a free-standing (101) film of 6 cation layers cut from rutile (P42/mnm) TiO2, 2×1 cell, with 7 H2O taken up on each face per 50 Å² cell by one-shot HSE06 on r2SCAN+rVV10 orbitals and geometries (remark: not checked against measurements; some molecules are loosely bound and turn easily; sensitive to the arrangement of H) -> ionization potential change ΔI compared with the bare slab (bulk valence band top to vacuum level, both faces averaged) -0.09 eV